DFT results

With PBE, we obtain for the (100) surface of PtPdSi2 (space group Pmn21) (3.6 Å film) an average DOS within approximately ±0.2 eV of the Fermi level of 0.626 states/eV per atom.
Calculations on W2MoSi6 (space group C2/m) with PBEsol yield an average DOS within approximately ±0.2 eV of the Fermi level of 0.091 states/eV per atom.
With PBEsol, we obtain for the (110) facet of vanadium tantalum carbide (VTaC$_{2}$) (space group No. 123) (6.5 Å film) an average DOS within approximately ±0.2 eV of the Fermi level of 0.673 states/eV per atom.
With PBEsol, we obtain for GeSi$_{2}$C$_{2}$Sn (space group No. 156) an average DOS within approximately ±0.2 eV of the Fermi level of 0.139 states/eV per atom.
Calculations on the (010) facet of zirconium titanium nitride (ZrTi$_{2}$N$_{3}$) (space group No. 71) (6.6 Å film) with PBE yield an average DOS within approximately ±0.2 eV of the Fermi level of 0.426 states/eV per atom.
With PBE, we obtain for the (010) facet of titanium niobium silicide (TiNbSi$_{4}$) (space group No. 11) (3.6 Å film) an average DOS within approximately ±0.2 eV of the Fermi level of 0.611 states/eV per atom.
Calculations on TiPtSe2Te2 (space group P3m1) with r2SCAN+SOC yield an average DOS within approximately ±0.2 eV of the Fermi level of 0.339 states/eV per atom.
Calculations on the (11-20) surface of Y2C electride (space group R-3m) (5.3 Å film) with r2SCAN+rVV10 yield an average DOS within approximately ±0.2 eV of the Fermi level of 0.932 states/eV per atom.
Calculations on a free-standing 2D crystal of niobium sulfide (NbS$_{2}$) (space group No. 194) (2 layers) with PBE yield an average DOS within approximately ±0.2 eV of the Fermi level of 0.818 states/eV per atom.
With r2SCAN, we obtain for the (111) facet of YPb$_{3}$ intermetallic (space group No. 221) (8.5 Å film) (remark: doubtful) an average DOS within approximately ±0.2 eV of the Fermi level of 0.358 states/eV per atom.
With LDA, we obtain for the (10$\bar{1}$0) facet of Mg$_{2}$Sn intermetallic (space group No. 189) (19.4 Å film) an average DOS within approximately ±0.2 eV of the Fermi level of 0.439 states/eV per atom.
Calculations on the (111) facet of PtAg$_{3}$ intermetallic (space group No. 221) (9.3 Å film) with PBE yield an average DOS within approximately ±0.2 eV of the Fermi level of 0.275 states/eV per atom.
With r2SCAN+rVV10, we obtain for a free-standing 2D crystal of tantalum tungsten sulfide (TaWS$_{4}$) (space group No. 8) (3 layers) an average DOS within approximately ±0.2 eV of the Fermi level of 0.351 states/eV per atom.
With BLYP, we obtain for rutile-type IrO$_{2}$ an average DOS within approximately ±0.2 eV of the Fermi level of 0.537 states/eV per atom.
With r2SCAN+rVV10, we obtain for the (110) surface of NiRu (space group P4/mmm) (7.2 Å film) an average DOS within approximately ±0.2 eV of the Fermi level of 1.604 states/eV per atom.
Calculations on the (100) facet of Al$_{3}$Sn intermetallic (space group No. 139) (8.5 Å film) with PBEsol yield an average DOS within approximately ±0.2 eV of the Fermi level of 0.503 states/eV per atom.
With PBEsol, we obtain for a slab model of the (001) surface of CoRu intermetallic (about 12 Å thick) an average DOS within approximately ±0.2 eV of the Fermi level of 1.432 states/eV per atom, a spin polarization around the Fermi energy of -0.73 % and a maximum local spin moment of 1.274 μ_B.
With rev-vdW-DF2, we obtain for a slab model of the (010) surface of TaNb$_{3}$Ru$_{4}$ intermetallic (about 12 Å thick (on the ordered crystal's own axes)) an average DOS within approximately ±0.2 eV of the Fermi level of 0.943 states/eV per atom.
With LDA, we obtain for the (001) surface of TiAl (space group C2/m) (8.6 Å film) an average DOS within approximately ±0.2 eV of the Fermi level of 0.945 states/eV per atom.
With PBE+SOC, we obtain for the (100) tetragonal HfH$_{2}$ surface (6.9 Å film) an average DOS within approximately ±0.2 eV of the Fermi level of 0.337 states/eV per atom.
With PBEsol, we obtain for the (110) facet of AgSn$_{2}$ intermetallic (space group No. 139) (6.8 Å film) (remark: doubtful) an average DOS within approximately ±0.2 eV of the Fermi level of 0.664 states/eV per atom.
With PBEsol, we obtain for the (100) Mo$_{2}$AsP surface (space group No. 31) (4.9 Å film) an average DOS within approximately ±0.2 eV of the Fermi level of 0.598 states/eV per atom.
Calculations on palladium nickel silicide (PdNiSi$_{2}$) (space group No. 26) with r2SCAN yield an average DOS within approximately ±0.2 eV of the Fermi level of 0.259 states/eV per atom.
With r2SCAN, we obtain for Ni$_{2}$PAs (space group No. 187) an average DOS within approximately ±0.2 eV of the Fermi level of 0.417 states/eV per atom and a mean Fermi speed of 6.228 10⁵ m/s.
Calculations on the (0001) facet of strontium chromium nitride (Sr$_{3}$CrN$_{3}$) (space group No. 176) (7.8 Å film) with r2SCAN (remark: doubtful: a reported test of magnetic order or of stability may not show what is said of it) yield an average DOS within approximately ±0.2 eV of the Fermi level of 0.273 states/eV per atom.
Calculations on a (110) film of Mo (about 9 Å thick, with Fe for the outermost Mo) with r2SCAN yield an average DOS within approximately ±0.2 eV of the Fermi level of 0.943 states/eV per atom, a spin polarization around the Fermi energy of -20.73 % and a maximum local spin moment of 2.979 μ_B.
With r2SCAN, we obtain for the (0001) facet of RhPd$_{2}$ intermetallic (space group No. 164) (13.5 Å film) an average DOS within approximately ±0.2 eV of the Fermi level of 2.004 states/eV per atom.
With optB88-vdW, we obtain for the (001) facet of MoAl$_{12}$ intermetallic (space group No. 204) (11.3 Å film) (remark: doubtful: the k-mesh, or the interpolation on it, may be too coarse) an average DOS within approximately ±0.2 eV of the Fermi level of 0.438 states/eV per atom.
With PBEsol, we obtain for a slab model of the (0001) surface of Fe (about 10 Å thick, with Co for the outermost Fe) (remark: doubtful) an average DOS within approximately ±0.2 eV of the Fermi level of 1.076 states/eV per atom, a spin polarization around the Fermi energy of -0.78 % and a maximum local spin moment of 1.472 μ_B.
Calculations on the (100) facet of La$_{3}$Sn$_{7}$ intermetallic (space group No. 65) (6.8 Å film) with LDA yield an average DOS within approximately ±0.2 eV of the Fermi level of 0.666 states/eV per atom.
With PBEsol, we obtain for the (010) surface of Ta2WCN2 (space group Amm2) (18.4 Å film) an average DOS within approximately ±0.2 eV of the Fermi level of 0.345 states/eV per atom.
Calculations on the (11$\bar{2}$0) facet of LuLa intermetallic (space group No. 187) (8.9 Å film) with PBEsol yield an average DOS within approximately ±0.2 eV of the Fermi level of 1.800 states/eV per atom.